Q: What does r2SCAN give for a (102)-oriented surface of Mg$_{16}$ZrSn$_{8}$Ge$_{7}$P$_{32}$ (I$\bar{4}$, #82)?
A: The γ$_{surf}$ is 0.83 J/m².

Q: What does r2SCAN give for a (211)-oriented surface of Bi$_{13}$O$_{20}$ (I23, #197)?
A: The γ$_{surf}$ is 0.46 J/m².

Task: estimate the r2SCAN result for a (210)-oriented surface of Co$_{2}$GeO$_{4}$ (cobalt orthogermanate) (Fd$\bar{3}$m, #227).
Answer: γ$_{surf}$ 1.39 J/m²

Task: estimate the r²SCAN+rVV10 result for the (1-11) surface of Ag2HgSnTe3S (P1).
Answer: γ$_{surf}$ 0.40 J/m²

Q: What does r2SCAN give for a (001)-oriented surface of ordered Ba$_{0.5}$Ca$_{0.5}$Sn (Pmmn, #59)?
A: The γ$_{surf}$ is 0.28 J/m².

Task: estimate the PBEsol result for a (01$\bar{1}$2)-oriented surface of ThB$_{2}$C (R$\bar{3}$m, #166).
Answer: γ$_{surf}$ 1.83 J/m²

Q: What does r²SCAN+rVV10 give for a (221)-oriented surface of cubic perovskite SrTaO$_{3}$?
A: The γ$_{surf}$ is 1.49 J/m².

Task: estimate the r²SCAN+U result for a (11$\bar{1}$)-oriented surface of MoP$_{2}$O$_{7}$ (C2, #5) (remark: may be polar).
Answer: γ$_{surf}$ 1.06 J/m²

Task: estimate the r2SCAN result for the (11-1) surface of TlSc11Al12N24 (Pm).
Answer: γ$_{surf}$ 1.81 J/m²

Q: What does r²SCAN+rVV10 give for a (201)-oriented surface of SrLaO$_{2}$(O$_{2}$) (Cm, #8)?
A: The γ$_{surf}$ is 0.75 J/m².

Task: estimate the r2SCAN result for the (211) surface of Sr4As2S (I-42d).
Answer: γ$_{surf}$ 0.69 J/m²

Task: estimate the r²SCAN+U result for a (10$\bar{1}$)-oriented surface of ordered Sr$_{0.25}$Ca$_{0.75}$NiS$_{2}$O$_{8}$ (C2, #5).
Answer: γ$_{surf}$ 0.71 J/m²